[PBEsol on HSE06 geometries] model 2 of the SiO2/Si(001) interface, O vacancy with added 2 F (charge 0; 0.4 Å into the amorphous SiO2 from the interface; nearest its centre are F at 1.0 Å, F at 1.4 Å and Si at 2.1 Å) in a stack (remark: atoms' shifts narrowly missed their lab check; one small model of the interface): defect-induced ΔEB(Si 2p) (initial state, one atom 4.6 Å from the defect center, higher of 2 distinct values there) = 0.05 eV
[PBEsol on HSE06 geometries] SiO2 on the polar faces of 4H-SiC (model 3), Si dangling bond (backed by three C) (charge +1; 1.0 Å into the 4H-SiC from the interface at the Si face (0001) of 4H-SiC; nearest its centre are Si at 0.0 Å, C at 1.8 Å and C at 1.8 Å) in a stack (remark: atoms' shifts narrowly missed their lab check; one small model of the interface): initial-state Si 2p XPS shift produced by the defect at a single atomic site 0.0 Å from its center = 1.71 eV, mean initial-state C 1s core-level shift (CLS) in binding energy due to the defect for 2 atoms at 1.8 Å from its centre (lower in value of 2 inequivalent sets there) = 0.96 eV, defect-induced ΔEB(C 1s) (initial state, one atom 1.8 Å from the defect center, higher of 2 distinct values there) = 1.03 eV, defect-induced ΔEB(Si 2p) (initial state, averaged over 3 atoms 2.9 Å from the defect center) = 0.70 eV, defect-induced ΔEB(Si 2p) (initial state, averaged over 4 atoms 3.1 Å from the defect center) = 0.53 eV, initial-state Si 2p XPS shift produced by the defect at a single atomic site 3.2 Å from its center = 0.52 eV